DFT results

When an ordered alloy with Mo on 1 of 8 Ti sites in TiN (Fm-3m) (neutral Ti7MoN8 cell of symmetry Fm-3m, in tension along [100], other stresses relaxed) is calculated with r2SCAN, the distance between the Ti-N neighbours that the load stretches most (at 12.5% tensile strain) is 2.367 Å, the distance between the Ti-N neighbours that the load stretches most (at 15% tensile strain) is 2.419 Å and the distance between the Ti-N neighbours that the load stretches most (at 17.5% tensile strain) is 2.475 Å.
When the etch step (*Si)SiI3 + I(g) → *Si• + SiI4(g) (I• breaking the last Si-Si back bond; once the site has reacted with 2 HI) on H-terminated Si(111) with one H per top-layer Si atom (surface unit cell of 1.15 nm²) is calculated with r2SCAN+rVV10 (remark: this method missed its lab check on barriers; its electronic state is in doubt; other bonds change too; semilocal DFT tends to lower or remove radicals' barriers; the path was followed in a higher electronic state; without the halogen atom's spin-orbit coupling), the transition-state energy (relative to the separated reactants) is 0.56 eV.
When the ligand transfer F* + SiCl(CH3)3 → Cl* + SiF(CH3)3, which hands Cl to a top Hf atom (originally bonded to 6 F) on (100)-oriented HfF₄ surface (surface unit cell of 1.52 nm²) is calculated with rev-vdW-DF2//r2SCAN+rVV10 (remark: r2SCAN+rVV10 missed its lab check on barriers; a more strongly bound state lies off this path), the overall barrier (largest rise from any state to a later one, desorption included) is 0.95 eV.
We ran rev-vdW-DF2 on the reaction Ir(cod)(Cp)* → Ir(Cp)* + cod* on Ir(111) precovered with 1.2 (Cp) per nm² (1.61 nm² cell, cod: 1,5-cyclooctadiene) (remark: this method missed its lab check on clean surfaces' barriers; a stray imaginary mode, so a lower structure may lie near; DFT didn't follow the whole path) and found that its activation barrier from the adsorbed reactant is 2.13 eV and its energy of the transition state relative to the gas-phase reactant is 1.08 eV.
When CoCp2 adsorbed on Co/Si-terminated CoSi(100) precovered with 6.4 Cl per nm² (1.56 nm² surface supercell) is calculated with rev-vdW-DF2 (remark: includes a transfer of charge that depends on the cell, and is probably overstated), the net Bader charge on the adsorbate is 0.88 e, the work function change on adsorption is -2.33 eV and the highest harmonic wavenumber of the adsorbate is 3171 cm-1.
We ran LAK on r2SCAN geometries on an O atom (bonded to 1 In, 1 Ga and 1 Zn; to 1 In, 2 Ga and 1 Zn without the defect; 3.26 Å from the defect) at an O vacancy holding one H (charge -1; as H on metal; the missing O was bonded to 1 In, 1 Ga and 1 Zn; nearest metals Zn at 1.7 Å, Ga at 1.9 Å, In at 2.6 Å, Ga at 3.0 Å and Ga at 3.4 Å) in amorphous In-Ga-Zn-O (In:Ga:Zn = 1:2:1) (remark: such values missed their lab check; a learned potential made the glass; it may ionize in a larger cell; metals trap two of the electrons, and in HSE06 such forms are almost never as stable as charge +1) and found that its quadrupole coupling C_Q of ¹⁷O is 4.64 MHz.
When GeCl₄ + GeH₃ → GeCl₃ + GeH₃Cl (abstraction, gas phase) is calculated with transition-state theory with Eckart tunneling on PW6B95-D3(BJ)//ωB97X-D3(BJ), the log10 of the rate constant in cm³ molecule⁻¹ s⁻¹ (100 °C, high-pressure limit) is -14.4, the log10 of the rate constant in cm³ molecule⁻¹ s⁻¹ (200 °C, high-pressure limit) is -14.0, the log10 of the rate constant in cm³ molecule⁻¹ s⁻¹ (300 °C, high-pressure limit) is -13.7 and the log10 of the rate constant in cm³ molecule⁻¹ s⁻¹ (400 °C, high-pressure limit) is -13.5.
When the reaction Ni(CO)3* + CO(g) → Ni(CO)4* at the added Ni atom (originally bonded to 3 Ni) on Ni(111) surface with an adatom (surface unit cell of 1.30 nm²) is calculated with rev-vdW-DF2//r2SCAN+rVV10 (remark: not checked against measurements; a ligand lies nearer to the terrace than to the adatom; a state may be metastable), the reaction energy of the ligand's uptake is -1.07 eV.
We ran r2SCAN with HSE06 band edges on the platinum interstitial in B-niobium pentoxide (remark: a lower state may be missing; such peaks were too low in GaN) and found that its emission peak if radiative (hole capture at charge +2) is 0.83 eV.
When an In atom (bonded to 5 O and 1 H; to 5 O without the defect; 1.80 Å from the defect) at interstitial H (charge -1; as H on metal; nearest metals In at 1.8 Å, In at 1.8 Å, Ga at 3.0 Å, Ga at 3.1 Å and In at 3.3 Å) in amorphous ternary oxide containing indium and gallium in a mole ratio of 2 to 1 is calculated with LAK on r2SCAN geometries (remark: such values missed their lab check, which had only other elements; a learned potential made the glass; usually not the lowest form at this charge), the quadrupole coupling C_Q of ¹¹⁵In is 221 MHz.
When magnesium diffusing by the vacancy mechanism in RuTi (Pm-3m) (substituting for Ru, as a complex with a vacant Ru site) is calculated with RPBE on r2SCAN geometries (remark: not checked against measurements), the solute-vacancy binding energy (positive if they attract) is 0.06 eV.
When the band of the O-H stretch of OH bonded to two Al (one mode per cell) at the reacting site after the step O-H* + (O)2HfCl2* → (O)3HfCl* + HCl (earlier: HfCl4 binds at O-H and loses Cl as HCl, then the grafted group loses Cl as HCl to another O-H) on hydroxylated α-Al₂O₃(0001) (15.3 bridging OH/nm²) (1.4 nm² supercell) is calculated with PBEsol (remark: not checked against measurements; the product may have lower forms), the infrared intensity (per cell, field normal to the surface) is 14 km/mol.